{"formula": "Pd2HfSi", "sg": "#194", "xc": "GAM", "heat of formation [eV atom⁻¹]": -0.58}